DFT results

* monoclinic O₃Sn₂ (space group C2/m), ultrathin sheet, 2L: r2SCAN+D3(BJ) cleavage energy Ecl 0.35 J/m^2
* Pd2NiGe4 (space group R-3m), (11-20) surface, 9.6 Å film: HISS density of states N(E) averaged over approximately EF ± 0.2 eV 0.349 states/eV per atom
* MnSe (space group I-4m2), Cu substituting for Mn, 1 in 16: PBEsol (remark: doubtful: the moment doesn't fit the electron count, so bands are partly filled on this k-mesh) net spin magnetic moment per cell 4.224 μB, maximum site-projected spin moment 3.996 μB
* VCrGe2O8 (space group Imm2): LAK net magnetization 0.25 μB per atom
* tetragonal Mo₈Ru (space group I4/mmm), (110)-oriented surface, 13.2 Å slab: PBEsol (remark: doubtful) density of states N(E) averaged over approximately EF ± 0.2 eV 1.040 states/eV per atom
* monoclinic S₅Se₃Sn₃W (space group Cm), As substituting for S (site 1 of 3), substitution level 1/10: r2SCAN energy of substitution 1.47 eV
* trigonal CoSn₂Y₆ (space group P31m), neutral Y on the Sn site, supercell of 27 atoms: LDA density of states N(E) averaged over approximately EF ± 0.4 eV 1.153 states/eV per atom
* orthorhombic Cd₆STe₅ (space group C222), neutral S on the Te site (site 1 of 3), supercell of 24 atoms: r2SCAN average outward movement of the atoms coordinating the defect site -0.212 Å, max. displacement of host atoms 0.237 Å
* rhombohedral AgAu₃In₄O₈ (space group R3̄m): mBJ me* 0.53 m_0
* cubic Ba₄Sb₃ (space group I4̄3d), Cs substituting for Ba, substitution level 1/16: HSE06 density of states N(E) averaged over approximately EF ± 0.4 eV 0.867 states/eV per atom
* monoclinic Cu₂O₁₀P₂U (space group C2/m), N substituting for O (site 4 of 4), substitution level 1/20: r2SCAN net spin magnetic moment per cell 1 μB, maximum site-projected spin moment 0.716 μB
* MoRuAl (space group I4mm), (110) surface, 10.4 Å film: HSE12s work function Φ 4.66 eV
* monoclinic MgRh₈Y₃ (space group Cm), neutral Rh vacancy defect (site 1 of 4), vs. pure elements, 36 atoms/cell: r2SCAN+SOC (remark: doubtful: it includes the strain energy of another functional's geometry) formation energy 1.91 eV
* tetragonal F₅Rb₄Tl (space group I4), neutral F vacancy defect (6-fold site), vs. pure elements, 40 atoms/cell: r2SCAN formation energy 5.78 eV
* tetragonal Ga₂TiZr₂ (space group P4/mbm), (100)-oriented surface, 10.5 Å slab: r2SCAN+D3(BJ)-ATM specific surface energy 2.39 J/m^2
* CdS (space group R3m), (11-20) surface, 4.1 Å film: PBEsol ionisation energy 6.04 eV; vs experimental value: CdS (P63mc): ionisation energy = 7.21 eV